Relaxed structures from a DFT study of the gas-phase ligand exchange WO(CH3)3Cl + Al(CH3)3 → WO(CH3)4 + Al(CH3)2Cl

They can include metastable forms and fragments. Learned potentials proposed many of the starting structures.

A free molecule (3 C, 1 Cl, 9 H, 1 O and 1 W atoms, singlet), relaxed in ωB97X-D3(BJ):
15
pbc="F F F"
W 0.214 -0.817 0.174
C 0.391 0.304 1.98
H 0.97 -0.366 2.642
H 0.952 1.241 1.844
H -0.568 0.526 2.464
C 0.275 -0.566 -1.942
H 0.829 0.336 -2.246
H 0.827 -1.458 -2.291
H -0.712 -0.559 -2.42
C -1.015 0.941 -0.179
H -1.627 1.206 0.693
H -0.338 1.787 -0.384
H -1.677 0.822 -1.047
Cl 2.431 -1.409 0.242
O -0.952 -1.987 0.47

A free molecule (4 C, 12 H, 1 O and 1 W atoms, singlet), relaxed in ωB97X-D3(BJ):
18
pbc="F F F"
W 0.347 0.405 0.418
C -0.284 1.467 -1.337
H -0.923 2.319 -1.056
H -0.852 0.813 -2.018
H 0.586 1.867 -1.881
C 0.199 -1.581 1.219
H -0.373 -2.242 0.548
H -0.304 -1.557 2.199
H 1.201 -2.013 1.367
C 1.642 -0.57 -0.99
H 2.177 0.175 -1.6
H 1.073 -1.23 -1.665
H 2.395 -1.176 -0.463
C -1.746 0.466 0.884
H -1.916 0.138 1.922
H -2.327 -0.186 0.211
H -2.129 1.494 0.791
O 1.235 1.412 1.449

The products' complex (1 Al, 6 C, 1 Cl, 18 H, 1 O and 1 W atoms, singlet), relaxed in ωB97X-D3(BJ):
28
pbc="F F F"
W 0.15 0.871 -0.001
C 2.182 1.592 0.03
H 2.725 1.26 -0.865
H 2.233 2.689 0.084
H 2.688 1.175 0.916
C 0.403 1.546 2.013
H 0.919 2.513 2.101
H 0.97 0.786 2.576
H -0.593 1.613 2.477
C -1.717 1.871 -0.299
H -2.26 1.867 0.659
H -1.623 2.903 -0.667
H -2.323 1.29 -1.014
Cl -1.604 -0.74 1.384
O 0.479 -0.779 -0.539
Al -0.472 -2.248 0.104
C -1.652 -2.931 -1.287
H -1.095 -3.49 -2.059
H -2.196 -2.118 -1.796
H -2.408 -3.62 -0.873
C 0.678 -3.336 1.239
H 0.093 -4.053 1.84
H 1.259 -2.717 1.944
H 1.398 -3.925 0.645
C 0.414 1.868 -1.895
H -0.468 1.667 -2.523
H 0.518 2.957 -1.779
H 1.303 1.485 -2.415

The products' complex (1 Al, 6 C, 1 Cl, 18 H, 1 O and 1 W atoms, singlet), relaxed in ωB97X-V:
28
pbc="F F F"
W 0.143 0.873 0.002
C 2.18 1.582 0.032
H 2.722 1.249 -0.865
H 2.241 2.681 0.088
H 2.686 1.161 0.917
C 0.402 1.553 2.016
H 0.923 2.52 2.1
H 0.97 0.795 2.583
H -0.592 1.627 2.486
C -1.718 1.889 -0.294
H -2.267 1.888 0.663
H -1.617 2.923 -0.659
H -2.329 1.317 -1.014
Cl -1.601 -0.723 1.373
O 0.471 -0.777 -0.545
Al -0.469 -2.253 0.095
C -1.651 -2.951 -1.29
H -1.092 -3.513 -2.06
H -2.204 -2.146 -1.808
H -2.403 -3.643 -0.871
C 0.682 -3.338 1.237
H 0.098 -4.057 1.838
H 1.265 -2.721 1.944
H 1.404 -3.928 0.644
C 0.411 1.871 -1.893
H -0.473 1.675 -2.523
H 0.52 2.961 -1.777
H 1.298 1.485 -2.416

The reactants' complex (1 Al, 6 C, 1 Cl, 18 H, 1 O and 1 W atoms, singlet), relaxed in ωB97X-D3(BJ):
28
pbc="F F F"
W 0.076 1.07 -0.573
C -0.624 2.522 0.798
H -0.012 2.256 1.682
H -0.439 3.568 0.518
H -1.682 2.386 1.054
C 0.409 0.617 -2.613
H 0.702 1.465 -3.245
H 1.259 -0.086 -2.51
H -0.432 0.081 -3.071
C -1.376 2.241 -1.668
H -2.22 2.58 -1.054
H -0.814 3.133 -1.994
H -1.76 1.738 -2.564
Cl 2.237 1.701 -0.274
O -0.79 -0.319 -0.06
Al 0.189 -1.695 1.003
C 1.598 -2.096 -0.335
H 2.3 -1.268 -0.543
H 2.224 -2.925 0.041
H 1.18 -2.433 -1.3
C 0.764 -0.512 2.488
H -0.089 -0.032 3.001
H 1.479 0.282 2.208
H 1.283 -1.12 3.25
C -1.157 -3.07 1.378
H -1.565 -3.515 0.454
H -0.731 -3.899 1.971
H -2.009 -2.671 1.955

The reactants' complex (1 Al, 6 C, 1 Cl, 18 H, 1 O and 1 W atoms, singlet), relaxed in ωB97X-D3(BJ):
28
pbc="F F F"
W 0.461 0.783 -0.646
C 0.402 1.994 1.129
H 1.168 1.634 1.829
H 0.539 3.069 0.965
H -0.585 1.832 1.592
C 0.432 0.902 -2.776
H 0.959 1.746 -3.237
H 0.992 -0.033 -2.991
H -0.58 0.807 -3.186
C -0.664 2.582 -1.145
H -1.305 2.908 -0.315
H 0.093 3.366 -1.319
H -1.275 2.492 -2.051
Cl 2.744 1.072 -0.96
O -0.929 -0.289 -0.612
Al -0.557 -1.574 0.667
C -1.623 -1.235 2.267
H -2.7 -1.355 2.061
H -1.375 -1.942 3.078
H -1.482 -0.218 2.671
C -0.4 -3.322 -0.185
H 0.215 -3.287 -1.101
H -1.388 -3.721 -0.474
H 0.06 -4.066 0.488
C 1.436 -0.916 0.89
H 1.216 -1.579 1.758
H 2.098 -1.504 0.236
H 2.045 -0.144 1.367
